otherwise H-passivated Si(001)-2×1 surface, reaction SiH2* → Si* + H2(g) (elimination from an adsorbed fragment; the group's H leaves with one of its own H atoms) bridging the two atoms of one dimer (Si and Si), 2.36 nm² slab cell / r²SCAN+rVV10 / zero-point energy difference between transition state and initial state -0.13 eV / ZPE correction to the reaction energy, with separated products as the final state -0.15 eV